A Fe–In defect pair (Fe(Ga)–In(Ga)) in β-gallium oxide (C2/m) (charge +1, spin 2, on the Ga site with 6 O at a mean 2.00 Å and the Ga site with 6 O at a mean 2.00 Å, about C1 symmetry, nucleus: Ga with 4 O at 1.82 to 1.89 Å, 3.39 Å from the atom with the most spin) was studied in r2SCAN on HSE06 geometries (remark: the ground state is unsure), where its nuclear quadrupole coupling constant (NQCC) of gallium-69 equals 22.6 MHz and its site spin magnetisation (Voronoi-cell integration) equals 0.006 electrons.